Calculated properties

methylated amorphous SiO$_2$ as a model for SiOCH, with 2.8 Si–CH$_3$ nm⁻² and 1.4 OH nm⁻², (benzene)(1,3-cyclohexadiene)ruthenium adsorbed on a full inhibitor layer of bis(dimethylamino)dimethylsilane (bound by SiMe2(NMe2)2 + H* → SiC4H12N* + C2H7N; 0.7 per nm²), simulation cell cross-section 1.45 nm² | transition-state theory on r²SCAN+rVV10 (remark: not checked against measurements; one patch of a glass that a learned potential made; the slab may have a lower form; with estimated vibrations) | Arrhenius activation energy of molecular desorption (250 °C) 0.56 eV | log10 of the prefactor of molecular desorption in s⁻¹ (250 °C) 17.9 | log10 of the rate constant of molecular desorption in s⁻¹ (150 °C) 11.3 | log10 of the rate constant of molecular desorption in s⁻¹ (250 °C) 12.6
gaseous NbOBr, name: bromooxoniobium | binary-encounter-Bethe (BEB) theory on Hartree-Fock orbitals with an ωB97M-V threshold (remark: not checked against measurements; Hartree-Fock's electronic state may differ from DFT's) | electron-impact ionization rate coefficient (Maxwellian electrons, kT = 2 eV) 4.6e-16 m³/s | electron-impact ionization rate coefficient (Maxwellian electrons, kT = 3 eV) 3.2e-15 m³/s | electron-impact ionization rate coefficient (Maxwellian electrons, kT = 5 eV) 1.8e-14 m³/s | electron-impact ionization rate coefficient (Maxwellian electrons, kT = 10 eV) 8.2e-14 m³/s
gas-phase ion-pair formation e⁻ + Cu(acac)(OH2) → Cu(OH2)⁺ + acac⁻ + e⁻, acac: acetylacetonato | ωB97M-V//ωB97X-D3(BJ) (remark: not checked against measurements) | thermochemical threshold energy at 0 K 7.31 eV
TiN(001)/a-ZrO$_2$/TiN(001) stack, Zr atom (bonded to 5 O at 2.05 to 2.14 Å and 1 N at 2.13 Å; 2.1 Å into the amorphous ZrO2 from the electrode's outer plane) in a stack | DFT-r2SCAN (remark: one small model of the interface; the stack has a lower, rebuilt form) | Bader charge of Zr (ground state) 2.49 e | gain of electrons on the atom with a core hole (in the bands within about 1 eV of the Fermi level) 0.75
pristine RuAl (110) facet, N atom (bonded to 2 N, and to Ru of the surface) of intact adsorbed benzotriazole, surface coverage 1.00 nm⁻² | r²SCAN ΔSCF on r²SCAN+rVV10 geometries (remark: not checked against measurements) | core-level N 1s binding-energy shift (relative to N bonded to 2 N in gaseous benzotriazole, after adding the adsorbate-free surface's work function) -1.86 eV | initial-state part of the N 1s shift (relative to N bonded to 2 N in gaseous benzotriazole, after adding the adsorbate-free surface's work function) 1.29 eV | final-state (screening) part of the N 1s shift (relative to N bonded to 2 N in gaseous benzotriazole, after adding the adsorbate-free surface's work function) -3.15 eV
Bi_W in free-standing monolayer 2H-WS$_2$ | DFT-HSE06 (remark: a lower bound, as the guest's own compounds aren't counted; not checked against measurements) | formation energy when neutral (W-rich, with Bi from solid Bi) 6.95 eV | formation energy when neutral (S-rich, with Bi from solid Bi) 4.21 eV
dissociation of adsorbed Cu(CH$_3$C(O)CHC(CH$_2$)O)(P(CH$_3$)$_3$) into Cu(P(CH$_3$)$_3$)* and CH$_3$C(O)CHC(CH$_2$)O* on Cu(111) | harmonic transition-state theory on RPBE//rev-vdW-DF2 | log10 of the forward rate constant in s⁻¹ (200 °C) 7.6 | log10 of the forward rate constant in s⁻¹ (300 °C) 8.4 | log10 of the forward rate constant in s⁻¹ (400 °C) 8.9 | log10 of the backward rate constant in s⁻¹ (300 °C, per site at unit coverages) 11.2
Sn-doped SiGe (F-43m, 8.7×10²⁰ cm⁻³, 3.7% of Ge sites substituted), ordered alloy, periodic dopants in charge state q = 0, undoped lattice parameters from r2SCAN, w/o SOC | HSE06 on r²SCAN geometries (remark: not checked against measurements) | number of free carriers per dopant in the host's bands 0.00 | calculated band gap of the undoped host 1.100 eV | calculated gap between the doped cell's filled and empty bands (at the sampled k-points) 1.067 eV
thermal ALD of Rh on Rh(211) from [RhCl(CO)2]2, then N2H4, doses: 10 Pa for 2 s then 100 Pa for 10 s, with 5 s purges | a mean-field microkinetic model on RPBE//rev-vdW-DF2 (worse than guessing on published processes) (remark: this model missed its lab check; every site acts as a step edge in the model; the model has no sink for the precursor's carbon, so any that stays limits growth; unlimited, CVD-like growth from an endless supply of gas) | net Rh growth per cycle (200 °C) 17 atoms/nm² | net Rh growth per cycle (300 °C) 1400 atoms/nm² | net Rh growth per cycle (400 °C) 25000 atoms/nm²
bulk SnF4 (space group I4/mmm), etch reaction SnF4(s) + CH4(g) → SnF3(CH3)(g) + HF(g) | ωB97M-V//r²SCAN+rVV10 (remark: only r2SCAN+rVV10 has a lab check's verdict) | overall reaction energy per atom removed 2.17 eV
interstitial H2O (molecular or as 2 OH) in a-In-Ga-Zn-O with In:Ga:Zn = 1:4:1, at a site beside a void where it rests at charge 0 as two hydroxyls, with O bonded to Ga at 1.97 Å, In at 2.19 Å, and O bonded to Ga at 1.97 Å, Ga at 2.04 Å, Zn at 2.44 Å | DFT-HSE06 (remark: a learned potential made the glass; not checked against measurements, and a related check on crystals missed; one site in one model; includes a lasting rearrangement of the glass) | energy as two hydroxyls less that as the whole molecule -0.23 eV
gas-phase reaction La(C5Me5)3 → La(C5Me5)2 + C5Me5 | PBE0-D3(BJ) | shortest La-C distance to the leaving ligand in the reactant 2.873 Å | longest La-C distance to the leaving ligand in the reactant 2.935 Å | total Wiberg-Mayer bond order to the leaving ligand 0.99 | Bader charge on the leaving ligand in the reactant -0.62 e | electronic dissociation energy to unrelaxed fragments 404 kJ/mol
InP (space group F$\bar{4}$3m), Sb_P at the (111) CTB, rotational twin, charge state 0 | PBEsol on rescaled r²SCAN geometries (VASP) (remark: not checked against measurements) | segregation energy (on the site nearest the fault plane, negative if bound) -0.003 eV
gas-phase dissociative ionization e⁻ + Te(iPr)2 → Te(iPr)⁺ + iPr + 2 e⁻ | PBE0-D3(BJ)//ωB97X-D3(BJ) (remark: not checked against measurements) | thermochemical threshold energy at 0 K 10.02 eV
loss of a C atom from CCHCCHC* to the Ru(10$\bar{1}$1) surface, leaving CHCCHC* + C* | harmonic transition-state theory on r²SCAN+rVV10//rev-vdW-DF2 (remark: the same calculation in rev-vdW-DF2 missed its lab check on barriers) | log10 of the forward rate constant in s⁻¹ (200 °C) 8.9 | log10 of the forward rate constant in s⁻¹ (300 °C) 9.6 | log10 of the forward rate constant in s⁻¹ (400 °C) 10.1 | log10 of the backward rate constant in s⁻¹ (300 °C, per site at unit coverages) 1.2
amorphous In-Ga-Zn oxide (In:Ga:Zn = 2:1:1), O atom (bonded to 2 In, 1 Ga and 1 Zn at 1.85 to 2.17 Å), defect-free, quenched sample 1 | HSE06 on r²SCAN geometries (remark: such values missed their lab check; a learned potential made the glass; the sign means little, as η is near 1) | quadrupole coupling C_Q of ¹⁷O 2.35 MHz
reaction Mo(CH2CHCH2)Cp(CO)2* + H* → Mo(CH2CHCH2)(CO)2* + CpH* on Mo(321) | rev-vdW-DF2 (remark: this method missed its lab check; the barrier may be far too high, as the path may not begin at the reactant's lowest pose; only an estimate, as no saddle converged) | activation barrier from the separately adsorbed reactants 2.98 eV
an extra K atom in amorphous TiO2, charge +1, mean over cells | DFT-r2SCAN (remark: a learned potential made the glass) | Bader charge of K (at the start of migration) 0.86 e | net spin moment (at the start of migration) 0 μB | distance from K to its nearest atom (at the start of migration) 2.51 Å | strain energy of the glass (at the start of migration) 0.44 eV
chlorine interstitial (Cl_i) in a-In-Ga-Zn-O with In:Ga:Zn = 1:2:1, E$_F$ at the CBM, referenced to ½Cl$_2$ | DFT-HSE06 (remark: a learned potential made the glass; not checked against measurements) | standard deviation over sites of the formation energy (charge -1) 0.59 eV
the gas-phase ion-pair formation e⁻ + NEtMe2 → NEtMe⁺ (rearranged) + CH3⁻ + e⁻, parent molecule: ethyldimethylamine | CCSD(T)//ωB97X-D3(BJ) (remark: not checked against measurements) | thermochemical threshold energy at 0 K 8.43 eV
tetragonal (P42/nmc) HfO2 with Ca on 3.12% of the cation sites and compensating vacancies on 1.56% of the O sites, clamped to the polar phase's (001) plane at -2% biaxial strain, in its own lowest orientation, one quasi-random Hf31CaO63 cell | r²SCAN+rVV10 (remark: this method missed its lab check) | energy relative to the polar Pca21 film 56.5 meV per formula unit
TiN(100) (clean surface), reaction HfCl4 → HfCl3* + Cl* at a full inhibitor layer of butanethiol (bound by BuSH → C4H9S* + ½ H2; 5.6 per nm²), simulation cell cross-section 1.78 nm² | r²SCAN+rVV10 (remark: not checked against measurements; other bonds change too; the inhibitors move aside, over an unknown barrier; the reference layer relaxed to a lower form) | reaction energy (from the separated reactants to the adsorbed products) 0.54 eV
bcc Fe (space group Im$\bar{3}$m), point defect $\mathrm{Co_{Fe}}$ | DFT-PBEsol (remark: the same calculation in RPBE missed its lab check) | relaxation volume 0.8 Å³ | slope of the formation energy with tensile biaxial strain in the (110) plane -14 meV/% | slope of the formation energy with tensile strain under uniaxial stress along [100] -4 meV/%
Σ9 CSL boundary in fcc Ir (asymmetric tilt, (552)/($\bar{1}$$\bar{1}$2) planes, [1$\bar{1}$0] axis) | r²SCAN + Landauer transport (remark: this method missed its lab check) | specific resistance 0.602 fΩ m² | mean electron reflection probability (incident from the (552) grain) 54.3 % | mean electron reflection probability (incident from the (-1-12) grain) 54.7 % | Landauer conductance per area 0.9049 ×10¹⁵ S/m²
an O vacancy near the interface of amorphous HfO2 on amorphous InGaZn4O7, 6.6 Å into the amorphous InGaZn4O7 from interface 2, at a site bonded to 1 Ga + 1 In + 2 Zn | TASK (remark: one site in one model; a lower structure may be missing; the same calculation in HSE06 missed its lab check) | effective correlation energy U (charge +1) -1.22 eV
(30$\bar{3}$4) symmetric tilt boundary about the [1$\bar{2}$10] axis in hexagonal close-packed Zr | RPBE (remark: the same calculation in r2SCAN missed its lab check; may depend on the cell's size) | grain boundary energy 0.521 J/m²
an O vacancy near the interface of monoclinic HfO2(001) on amorphous SiO2, 2.2 Å into the amorphous SiO2 from interface 1, total charge 0, reaction: among the atoms of Si-Si + a free H atom, a step that breaks Si-Si and Si-O and forms Si-H | DFT-r2SCAN (remark: one path at one site in one model; not checked against measurements) | energy of the final state relative to the neutral site alone and a free H atom -1.39 eV
the gas-phase dissociation Al(MeCp)Me2⁻ (rearranged) → Al(MeCp)Me⁻ (rearranged) + CH3 | ωB97M-V//ωB97X-D3(BJ) (remark: not checked against measurements; the ion is at best metastable) | dissociation energy at 0 K 2.12 eV
a 4-atom W cluster on a free monolayer of MoS2, with one top S in 16 missing, lowest form found, unreacted with the surface | r²SCAN+rVV10 (remark: this method missed its lab check; each separated part has a vacancy of its own; rests on an intact structure that is metastable against reacting with the surface) | binding energy per atom against isolated adatoms (positive if bound) 0.58 eV | energy to detach one atom as an isolated adatom 1.24 eV | energy to split into adsorbed clusters of 2 and 2 atoms 1.54 eV
tetragonal (P42/nmc) phase of ZrO$_2$ doped with Sc on 6.25% of cation sites, with 1.56% of the O sites vacant for charge compensation, film constrained in plane to the (001) net of the polar phase, biaxially strained by +1%, own lowest-energy orientation, alloy modeled by one Zr$_{30}$Sc$_2$O$_{63}$ SQS | DFT (LDA) (remark: not checked against measurements) | mean optical permittivity 5.47
Au–PH$_3$ bond cleavage in gas-phase Au(PH$_3$) | ωB97M-V//ωB97X-D3(BJ) (remark: not checked against measurements) | bond dissociation energy at 0 K 0.73 eV
gas-phase reaction HfCpCl3 + SiH(OSiH3)3 → Hf(Si(OSiH3)3)CpCl2 + HCl, second reactant: a molecular model of a hydride; surface modeled: silica | ωB97M-V//ωB97X-D3(BJ) (remark: another of the model's groups binds in the highest saddle, which may lie too low) | Eckart tunneling factor at the highest transition state (100 °C) 1.1 | Eckart tunneling factor at the highest transition state (200 °C) 1.1 | Eckart tunneling factor at the highest transition state (300 °C) 1.1 | Eckart tunneling factor at the highest transition state (400 °C) 1